DFT results

When the H–Sr complex (H<sub>i</sub>–Sr<sub>Hf</sub>) in o-HfO<sub>2</sub> in Pca2<sub>1</sub> (charge 0, spin 1/2, about C1 symmetry, nucleus: Hf with 7 O at 2.01 to 2.26 Å, 2.08 Å from the atom with the most spin) is calculated with HSE06 (remark: this charge is never the stable one; the electron may be partly the host's own; the isotropic part lacks core polarization), the isotropic ¹⁷⁷Hf hyperfine coupling a is -26.2 MHz and the axial ¹⁷⁷Hf hyperfine coupling b (A∥ = a + 2b) is -0.77 MHz.